- bare Mo(110) surface, surface Mo atom (bonded to 10 Mo, and to Cl of the adsorbate; level with the adsorbate-free surface's top heavy atom; one of 9 alike) beside reacted GeCl4 (split into Ge (on Mo) and 4 × Cl (on Mo)), adsorption density 0.89 nm⁻²: r2SCAN ΔSCF on r2SCAN+rVV10 geometries (remark: its lab check passed, but had no case like this; other products may be lower) core-level Mo 3d5/2 binding energy (from the Fermi level, calibrated to one measured line) 227.70 eV, core-level Mo 3d5/2 binding-energy shift (relative to the substrate's own line) -0.20 eV, initial-state part of the Mo 3d5/2 shift (relative to the substrate's own line) -0.04 eV, final-state (screening) part of the Mo 3d5/2 shift (relative to the substrate's own line) -0.16 eV